Calculated properties

Task: estimate the ωB97M-V//r2SCAN+rVV10 with a CCSD(T) cluster correction result for the reaction O-SiH3* + NH3 → O-SiH2(NH2)* + H2 (co-reactant's ligand exchange; following O-H* + SiH3(NiPr2) → O-SiH3* + HNiPr2; the grafted Si is bonded to one O of the surface) on SiO2(101) surface (α-cristobalite) bearing 4.9 OH/nm² as single silanols (1.63 nm² cell) (remark: r2SCAN+rVV10 missed its lab check on barriers; a higher saddle may lie on the way).
Answer: forward reaction barrier from the adsorbed state 1.52 eV, ΔE_TS with reactants at infinite separation as reference 0.87 eV and reverse barrier from the adsorbed products 1.80 eV

Q: What does r2SCAN+rVV10 give for the reaction GeCl2(g) → GeCl2* (addition to dangling bonds; the Ge atom bridges the two sites) at two neighbouring rebonded atoms at a step's foot (bare Si and bare Si) on clean Si(001)-2×1 with rebonded SB steps (4.73 nm² cell) (remark: this method missed its lab check on barriers; no saddle was found; the steps were kept buckled, though a level form with spins is lower in some methods)?
A: The activation energy from the start of the reaction path is 0.00 eV.